underdense amorphous InGaZnO4 of density 4.75 g/cm³, In atom (neighbours O at 2.09, 2.13, 2.20 and 2.36 Å; H at 2.02 Å; nearest metal Ga at 3.01 Å; 1.76 Å from the defect) with the most spin in its sphere at an O vacancy holding one H (charge 0; as H on metal; the missing O was bonded to 3 In; nearest metals In at 1.8 Å, In at 2.0 Å, In at 2.2 Å, Zn at 3.1 Å and Zn at 3.3 Å) by LAK on r2SCAN geometries (remark: not checked against measurements; a learned potential made the glass; it may ionize in a larger cell; the isotropic part lacks core polarization; this form is never the stable one in HSE06) → isotropic ¹¹⁵In HFCC 2547 MHz, A_min(¹¹⁵In) (hyperfine principal value of smallest magnitude) 2480 MHz, principal value of A(¹¹⁵In) with the second-largest magnitude 2483 MHz, ¹¹⁵In HFCC (largest-magnitude principal component) 2678 MHz